Computed values

crystal & case & theory & remark & E_surf [J/m²] \\
\hline
(001) rock-salt CsI surface & 15.3 Å thick & DFT (PBE) & doubtful: it includes the strain energy of another functional's geometry & 0.1 \\